Computed values

Ti3AlC (Pm-3m), +1.5% uniaxial strain along [110] | HSE06 hybrid DFT | volume 14.4 Å³/atom